Calculated properties

Within r2SCAN, the (001) surface of anhydrite (CaSO4) (space group Cmcm) (10.5 Å film) is found to have a mean distance to the nearest neighbour of 1.618 Å, a distance between the film's outermost nuclei of 9.370 Å and a shortest distance between two atoms of 1.462 Å.
Within PBE+D3(BJ), an isolated sheet of BrIMg (space group P3m1) (2L) is found to have a mean distance to the nearest neighbour of 2.774 Å, a height between the outermost atoms of 9.748 Å and a mean spacing of the layers of 6.562 Å.
Within PBEsol, the (1 0 0) surface plane of Cu2Sb-type AlGeMn (thickness t = 3.8 Å) is found to have a mean distance to the nearest neighbour of 2.495 Å, a distance between the film's outermost nuclei of 2.662 Å and a shortest distance between two atoms of 2.489 Å.
The (0 1 0) surface plane of AsPTiW (space group Imm2) (thickness t = 5.0 Å) was studied in PBEsol, where its mean distance to the nearest neighbour equals 2.413 Å, its distance between the film's outermost nuclei equals 3.702 Å and its shortest distance between two atoms equals 2.277 Å.
Within PBEsol, the (100) surface of Zn5S3SeTe (space group Imm2) (5.9 Å film) is found to have a mean distance to the nearest neighbour of 2.338 Å, a distance between the film's outermost nuclei of 4.675 Å and a shortest distance between two atoms of 2.275 Å.
The (1 1 0) surface plane of AlSb (thickness t = 6.6 Å) was studied in PBE, where its mean distance to the nearest neighbour equals 2.692 Å, its distance between the film's outermost nuclei equals 4.922 Å and its shortest distance between two atoms equals 2.681 Å.
Within LDA, the (1 1 0) surface plane of Ag (thickness t = 8.5 Å) is found to have a mean distance to the nearest neighbour of 2.768 Å, a distance between the film's outermost nuclei of 6.915 Å and a shortest distance between two atoms of 2.767 Å.
Within PBEsol, the (1 1 0) surface plane of Au (space group Im-3m) (thickness t = 11.5 Å) is found to have a mean distance to the nearest neighbour of 2.806 Å, a distance between the film's outermost nuclei of 9.163 Å and a shortest distance between two atoms of 2.804 Å.
Within PBE, the (110) surface of B2 CoTi (space group Pm-3m) (16.9 Å film) is found to have a mean distance to the nearest neighbour of 2.531 Å, a distance between the film's outermost nuclei of 14.86 Å and a shortest distance between two atoms of 2.377 Å.
Within PBE+D3(BJ), an isolated sheet of 4H-S2Sn (2L) is found to have a mean distance to the nearest neighbour of 2.583 Å, a height between the outermost atoms of 8.826 Å and a mean spacing of the layers of 5.860 Å.
Within PBE, the (10-10) surface plane of BaCu (space group P63/mmc) (thickness t = 7.7 Å) is found to have a mean distance to the nearest neighbour of 2.828 Å, a distance between the film's outermost nuclei of 6.356 Å and a shortest distance between two atoms of 2.443 Å.
Within PBE, the (0001) surface plane of β-MoSi2 (space group P6222) (thickness t = 6.6 Å) is found to have a mean distance to the nearest neighbour of 2.526 Å, a distance between the film's outermost nuclei of 4.478 Å and a shortest distance between two atoms of 2.467 Å.
Within PBE+D3(BJ), an isolated sheet of S2V (space group P-3m1) (2L) is found to have a mean distance to the nearest neighbour of 2.332 Å, a height between the outermost atoms of 8.582 Å and a mean spacing of the layers of 5.624 Å.
Within PBE, the (0 0 1) surface plane of GeNi3Si2 (space group Pmmn) (thickness t = 14.3 Å) is found to have a mean distance to the nearest neighbour of 2.337 Å, a distance between the film's outermost nuclei of 12.53 Å and a shortest distance between two atoms of 2.264 Å.
The (11-20) surface plane of CGe2Sn3 (space group P3m1) (thickness t = 4.1 Å) was studied in PBEsol, where its mean distance to the nearest neighbour equals 2.354 Å, its distance between the film's outermost nuclei equals 3.192 Å and its shortest distance between two atoms equals 2.075 Å.
Within PBEsol, the (1 1 0) surface plane of As3B2Ga (space group Cmc21) (thickness t = 5.4 Å) is found to have a mean distance to the nearest neighbour of 2.095 Å, a distance between the film's outermost nuclei of 3.687 Å and a shortest distance between two atoms of 2.000 Å.